Computed values

Within DFT-r2SCAN, Ni3Sn-type LaAl3 (P63/mmc) is found to have a volume of 22.4 Å³ per atom.